{"compound": "Mg4SeTe3", "space_group": "P-4m2", "method": "HSE03", "theoretical minimum direct energy gap [eV]": 2.833}